Computed values

According to r²SCAN, Ni at the (11-24)[1-100] symmetric tilt grain boundary in hcp Ru (substituting for Ru 2.6 Å from the boundary plane, one solute atom per 0.65 nm²) (remark: this method missed its lab check) has a segregation energy from a substitutional site in bulk Ru (negative if bound) of -0.05 eV.